[OFR2] tetragonal InNi3 (I4/mmm, tetragonal): average v_F = 1.813 10⁵ m/s
[DFT-PBEsol] rhombohedral GaRhSr2 (R3m, rhombohedral) (remark: doubtful): average v_F = 3.804 10⁵ m/s
[BEEF-vdW] ScPo (P63/mmc) (remark: doubtful): average v_F = 2.642 10⁵ m/s
[DFT (r2SCAN)] tetragonal NiMoTi2 (P4/mmm, tetragonal) (remark: doubtful): average v_F = 3.038 10⁵ m/s
[DFT-PBEsol] BaSrPt (P3m1) (remark: doubtful): average v_F = 3.738 10⁵ m/s
[DFT (LDA)] orthorhombic RhIr (Pmmn, orthorhombic) (remark: doubtful): average v_F = 4.766 10⁵ m/s
[MS-B86bl] HfN (P63/mmc) (remark: doubtful): average v_F = 5.132 10⁵ m/s
[rev-vdW-DF2] cubic Bi3Ba (Pm-3m, cubic) (remark: doubtful): average v_F = 7.058 10⁵ m/s
[hybrid DFT (HSE06)] tetragonal AgLa2Sr (P4mm, tetragonal) (remark: doubtful): average v_F = 2.639 10⁵ m/s
[DFT-PBEsol] rhombohedral CuNiCa2 (R3m, rhombohedral) (remark: doubtful): average v_F = 3.932 10⁵ m/s
[hybrid DFT (HSE06)] tetragonal NiRuSc2 (P4/mmm, tetragonal) (remark: doubtful): average v_F = 5.585 10⁵ m/s
[hybrid DFT (HSE06)] tetragonal Sn3Te (P4/mmm, tetragonal) (remark: doubtful): average v_F = 9.673 10⁵ m/s
[r²SCAN+SOC] MgSc2Ir (P4/mmm) (remark: doubtful): average v_F = 4.263 10⁵ m/s
[SG4] orthorhombic PdSrBa2 (Immm, orthorhombic) (remark: doubtful): average v_F = 2.851 10⁵ m/s
[DFT-PBEsol] L12 NiFe3 (remark: doubtful): average v_F = 2.428 10⁵ m/s
[OFR2] Ba2SrCa (F-43m) (remark: doubtful): average v_F = 1.961 10⁵ m/s
[DFT (r2SCAN)] cubic BiRu2Sc (Fm-3m, cubic) (remark: doubtful): average v_F = 2.549 10⁵ m/s
[AM05] Ag3Al (P-6m2) (remark: doubtful): average v_F = 11.46 10⁵ m/s
[DFT (LDA)] L12 Pd3Mn (remark: doubtful): average v_F = 2.686 10⁵ m/s
[r²SCAN+SOC] cubic GaTi3 (Pm-3m, cubic) (remark: doubtful): average v_F = 2.097 10⁵ m/s
[WC] tetragonal SnIn (I41/amd, tetragonal): average v_F = 11.85 10⁵ m/s
[DFT (r2SCAN)] tetragonal BiPdMg2 (P4/mmm, tetragonal) (remark: doubtful): average v_F = 8.742 10⁵ m/s
[DFT (LDA)] tetragonal Pd3Rh (I4/mmm, tetragonal): average v_F = 2.500 10⁵ m/s, degree of spin polarisation around E_F = 1.59 %, highest spin magnetic moment among all atomic sites = 0.293 μB
[r²SCAN+SOC] L10 CuAu (P4/mmm, tetragonal) (remark: doubtful): average v_F = 9.433 10⁵ m/s